Q: What does DFT (r2SCAN) give for an O atom (bonded to 1 In, 1 Ga and 1 Zn at 1.82 to 2.12 Å) in amorphous InGaZnO4 of low density (5.53 g/cm³) (defect-free, quenched sample 1) (remark: such values missed their lab check; a learned potential made the glass)?
A: The ¹⁷O QCC (C_Q) is 4.88 MHz and the quadrupole asymmetry parameter η is 0.37.